Calculated properties

Q: What does RPBE//rev-vdW-DF2 give for the surface reaction CH$_3$N(CH)CH_ads → CH$_3$NCH_ads + CH_ads over Mo(110)?
A: The forward activation barrier from the adsorbed reactant is 0.74 eV.

Q: What does rev-vdW-DF2 give for SiH$_2$N(CH$_3$)$_2$* dissociation to N(CH$_3$)$_2$* and SiH$_2$* on the silicon-terminated hexagonal MoSi$_2$(10$\bar{1}$1) surface (remark: this method missed its lab check; the surface itself rearranges; further bonds break past the saddle)?
A: The forward activation barrier from the adsorbed reactant is 0.37 eV.

Task: estimate the r2SCAN+rVV10//rev-vdW-DF2 result for the reaction cyclo[CCHCHCHCH]* → CHCHCHCHC* on Ni/Si-terminated NiSi(010) (axes b < a < c) (remark: the same calculation in rev-vdW-DF2 missed its lab check).
Answer: forward activation barrier from the adsorbed reactant 1.45 eV

Task: estimate the r2SCAN+rVV10//rev-vdW-DF2 result for the reaction cyclo[CH2CH2CH2CHCH2CH2CHCH]* → cod* + H* on Al-terminated θ-CuAl2(001) (cod: 1,5-cyclooctadiene) (remark: the same calculation in rev-vdW-DF2 missed its lab check; the surface itself rearranges).
Answer: forward activation barrier from the adsorbed reactant 1.21 eV

Q: What does optB88-vdW//rev-vdW-DF2 give for the reaction Ni(CH3CH(CH2)CH3)Cl* → Ni(CH3C(CH2)CH3)Cl* + H* on Al/Ni-terminated NiAl(110) (remark: the same calculation in rev-vdW-DF2 missed its lab check; the barrier may be too low, as DFT didn't follow the whole path)?
A: The forward activation barrier from the adsorbed reactant is 0.47 eV.

Q: What does r2SCAN+rVV10//rev-vdW-DF2 give for dissociation of adsorbed SiFI₂ into SiI₂* and F* on Si-terminated C54 TiSi₂(111) (remark: the same calculation in rev-vdW-DF2 missed its lab check)?
A: The forward activation barrier from the adsorbed reactant is 0.59 eV.

Task: estimate the RPBE//rev-vdW-DF2 result for the loss of Cl from the adsorbed amidinate complex Al(Me-amd)Cl to form Al(Me-amd)* + Cl* on CoAl(110) with a mixed Al–Co top layer (Me-amd: N,N'-dimethylacetamidinate).
Answer: forward activation barrier from the adsorbed reactant 0.15 eV

Task: estimate the r2SCAN+rVV10//rev-vdW-DF2 result for the reaction CH3Cl* → CH3* + Cl* on Si-terminated IrSi(011) (axes b < a < c) (remark: the same calculation in rev-vdW-DF2 missed its lab check).
Answer: forward activation barrier from the adsorbed reactant 0.73 eV and apparent activation energy relative to the gas-phase reactant 0.13 eV

Task: estimate the r2SCAN+rVV10//rev-vdW-DF2 result for the reaction Ni(EtCp)2* → Ni(cyclo[C(CHCH3)CHCHCHCH])(EtCp)* + H* on Si-terminated NiSi2(111) (remark: the same calculation in rev-vdW-DF2 missed its lab check).
Answer: forward activation barrier from the adsorbed reactant 0.68 eV and apparent activation energy relative to the gas-phase reactant -0.78 eV

Task: estimate the rev-vdW-DF2 result for the splitting of adsorbed C2 into 2 adsorbed carbon atoms on the (10$\bar{1}$5) surface of ruthenium (remark: this method missed its lab check).
Answer: forward activation barrier from the adsorbed reactant 1.76 eV

Q: What does RPBE//rev-vdW-DF2 give for cyclo[CCH(O)CHCHCHCH]* + * → cyclo[CCCH(O)CHCHCH]* + H* over Rh(211)?
A: The forward activation barrier from the adsorbed reactant is 0.55 eV.

Q: What does optB88-vdW//rev-vdW-DF2 give for CH$_3$N(CH$_2$)CH$_3$* dissociation to CH$_3$N(CH$_2$)CH$_2$* + H* on the Al$_3$Sc(111) surface exposing both Al and Sc (remark: the same calculation in rev-vdW-DF2 missed its lab check)?
A: The forward activation barrier from the adsorbed reactant is 1.29 eV.

Q: What does rev-vdW-DF2 give for the surface reaction Ta(NH$_2$)I(a) → Ta(NH)I(a) + H(a) on the N termination of ε-TaN(10$\bar{1}$1) (remark: this method missed its lab check)?
A: The forward activation barrier from the adsorbed reactant is 0.87 eV.

Q: What does r2SCAN+rVV10//rev-vdW-DF2 give for the reaction Ti(CH3CH(CH3)O)3(NH3)* → Ti(CH3CH(CH3)O)3* + NH3* on N/Ti-terminated TiN(100) (remark: the same calculation in rev-vdW-DF2 missed its lab check; the saddle is mainly another motion than the bond's breaking)?
A: The forward activation barrier from the adsorbed reactant is 0.29 eV.

Q: What does r2SCAN+rVV10//rev-vdW-DF2 give for the reaction SiCl$_4$(a) → SiCl$_3$(a) + Cl(a) on PtSi(011), Si termination, b < a < c axis convention (remark: the same calculation in rev-vdW-DF2 missed its lab check)?
A: The forward activation barrier from the adsorbed reactant is 0.56 eV and the apparent activation energy relative to the gas-phase reactant is 0.12 eV.

Q: What does RPBE//rev-vdW-DF2 give for SiIOH(ads) → OH(ads) + SiI(ads) on Si-terminated t-WSi$_2$(112)?
A: The forward activation barrier from the adsorbed reactant is 0.43 eV.

Task: estimate the optB88-vdW//rev-vdW-DF2 result for the reaction SiO* → O* + Si* on Al-terminated RuAl(100) (remark: the same calculation in rev-vdW-DF2 missed its lab check).
Answer: forward activation barrier from the adsorbed reactant 0.91 eV and apparent activation energy relative to the gas-phase reactant -1.61 eV

Q: What does r2SCAN+rVV10//rev-vdW-DF2 give for the reaction Ti(N(CH3)2)2* → Ti(N(CH3)2)* + N(CH3)2* on Al-terminated Al3Ti(110) (remark: the same calculation in rev-vdW-DF2 missed its lab check; may include the slab's own magnetism)?
A: The forward activation barrier from the adsorbed reactant is 1.13 eV.

Q: What does RPBE//rev-vdW-DF2 give for H atom transfer from adsorbed AlH$_3$I to the Al-terminated Al$_3$Ta(110) surface, leaving AlH$_2$I*?
A: The forward activation barrier from the adsorbed reactant is 0.20 eV.

Q: What does RPBE//rev-vdW-DF2 give for the reaction CH3NCH2* → CH3NCH* + H* on Si-terminated HfSi(210) (axes b < c < a)?
A: The forward activation barrier from the adsorbed reactant is 0.65 eV and the apparent activation energy relative to the gas-phase reactant is 0.01 eV.

Task: estimate the rev-vdW-DF2 result for the conversion of adsorbed MoO(NH$_2$) to adsorbed Mo(NH)(OH) on Mo/N-terminated β-Mo$_2$N(001) (remark: this method missed its lab check; a much lower path may exist).
Answer: forward activation barrier from the adsorbed reactant 2.57 eV

Q: What does RPBE//rev-vdW-DF2 give for the reaction cyclo[CCCHCHCHCH]* → CCHCHCHCHC* on Si-terminated TiSi(210) (axes b < c < a)?
A: The forward activation barrier from the adsorbed reactant is 1.28 eV.

Q: What does optB88-vdW//rev-vdW-DF2 give for the reaction Al(CH3CH(CH2)CH3)* → Al* + CH3CH(CH2)CH3* on Al-terminated γ-TiAl(110) (remark: the same calculation in rev-vdW-DF2 missed its lab check)?
A: The forward activation barrier from the adsorbed reactant is 1.24 eV.

Q: What does optB88-vdW//rev-vdW-DF2 give for the surface reaction SiH$_2$I$_2$* → SiH$_2$I* + I* on the Ni-terminated δ-Ni$_2$Si(100) surface (axes b < a < c) (remark: the same calculation in rev-vdW-DF2 missed its lab check; an adsorbate has partly split; it probably has a faster way to split)?
A: The forward activation barrier from the adsorbed reactant is 0.27 eV.